CaRh2Ge2 (I4/mmm, tetragonal), (001) slab; r2SCAN; surface energy: 1.1 J/m²
La2ON (R-3m), (10-11) surface; r2SCAN; surface energy: 1.1 J/m²